{"compound": "Al3NbPt3Ti", "space_group": "Pmm2", "method": "SCAN", "remark": "doubtful: it includes the strain energy of another functional's geometry", "E_f [eV atom⁻¹]": -0.86}
{"compound": "IrMoSi", "space_group": "P-62m", "method": "MACE-MPA-0 (machine-learned potential)", "E_f [eV atom⁻¹]": -0.47}
{"compound": "FH11Sc4", "space_group": "Cm", "method": "DFT-HSE06", "remark": "doubtful: it includes the strain energy of another functional's geometry", "E_f [eV atom⁻¹]": -0.85}
{"compound": "CdPb3Se2Te2", "space_group": "R3m", "method": "SevenNet-0 (machine-learned potential)", "E_f [eV atom⁻¹]": -0.48}